First-principles data

| Crystal | Symmetry | System | Theory | Remark | Surface formation energy [J/m²] |
|---|---|---|---|---|---|
| SnK2Te3(1 0 0) surface | C2/m | - | DFT-r2SCAN | perhaps lowered by a distortion | 0.11 |
| InAgSe2(10-11) surface | R-3m | - | r2SCAN+rVV10 | - | 0.47 |
| FeMn3B2(0 1 0) surface | Fmm2 | - | DFT-r2SCAN | - | 2.45 |
| Ni3Pt4 | Immm | (701) surface | DFT-r2SCAN | - | 1.74 |
| Ba2AgScO4 | P4/mmm | (110) surface | DFT-r2SCAN | - | 0.84 |
| NbV5C3 | C2/m | (10-1) surface | DFT-r2SCAN | - | 2.93 |
| Fe10Mo2Dy(1 0 3) surface | Immm | - | DFT-r2SCAN | - | 2.44 |
| AlRhMn4(1 1 1) surface | Amm2 | - | DFT-r2SCAN | - | 1.84 |
| SrTe(1 0 0) surface | P4/nmm | - | r2SCAN+rVV10 | - | 0.46 |
| NO2 | P1 | (010) surface | r2SCAN+rVV10 | may be polar | 0.31 |
| BiRh2O6 | Pnnm | (110) surface | DFT-r2SCAN | - | 0.94 |
| ZnCr3N(0 0 1) surface | P-4m2 | - | DFT-r2SCAN | - | 1.70 |
| FeLuGe2(0 6 1) surface | Cmcm | no spin | DFT-PBEsol | - | 1.14 |
| Fr2Te(11-24) surface | P63/mmc | - | r2SCAN+rVV10 | - | 0.26 |
| Th4NiN3(1 0 1) surface | Cmcm | no spin | DFT-r2SCAN | - | 1.18 |
| monoclinic HfO2(1 1 1) surface | - | - | DFT-r2SCAN | - | 1.47 |